Computed values

LaFe6Si6 [P6/mmm, hexagonal] was studied in r2SCAN + spin-orbit coupling, where its magnetic anisotropy constant equals -0.29 MJ/m³ and its magnetic anisotropy energy equals -0.054 meV per magnetic atom.
Within r2SCAN + spin-orbit coupling, ZrCrIn5 [P4/mmm, tetragonal] is found to have a magnetic anisotropy constant of 0.24 MJ/m³ and a magnetic anisotropy energy of 0.24 meV per magnetic atom.
SrCo2Ga2B [P4/mmm, tetragonal] was studied in r2SCAN + spin-orbit coupling, where its magnetic anisotropy constant equals 0.12 MJ/m³ and its magnetic anisotropy energy equals 0.034 meV per magnetic atom.
Mg3CrHf2N6 [C2/m] was studied in r2SCAN + spin-orbit coupling, where its magnetic anisotropy constant equals 0.22 MJ/m³ and its magnetic anisotropy energy equals 0.17 meV per magnetic atom.
Within r2SCAN + spin-orbit coupling, Y2MnO4(AsO4) [I-4m2, tetragonal] is found to have a magnetic anisotropy constant of 0.047 MJ/m³ and a magnetic anisotropy energy of 0.046 meV per magnetic atom.
Zr6CrBi2 [P-62m, hexagonal] was studied in r2SCAN + spin-orbit coupling, where its magnetic anisotropy constant equals 0.21 MJ/m³ and its magnetic anisotropy energy equals 0.27 meV per magnetic atom.
YFeNiP2 [I-4m2, tetragonal] was studied in r2SCAN + spin-orbit coupling, where its magnetic anisotropy constant equals 0.23 MJ/m³, its magnetic anisotropy energy equals 0.10 meV per magnetic atom, its magnetic anisotropy field equals 1.9 T, its magnetic hardness parameter equals 1.79 and its bound on the energy product equals 18 kJ/m³.
CmF3 [P6_3/mmc, hexagonal] was studied in r2SCAN + spin-orbit coupling, where its magnetic anisotropy constant equals -3.94 MJ/m³ and its magnetic anisotropy energy equals -1.3 meV per magnetic atom.